DFT results

According to PBEsol (partly with r2SCAN force constants) + T-matrix, oxygen vacancies in rhombohedral indium gallium zinc oxide (No. 160) (ordered structure, O site coordinated by 1 Zn and 3 In, neutral charge state) (remark: not checked against measurements; the real, disordered material conducts heat much less well; a lower structure may have been missed; this charge state may not be the stable one) has a lowest resonance frequency in phonon scattering from the phase shifts, including broad resonances of 1.6 THz.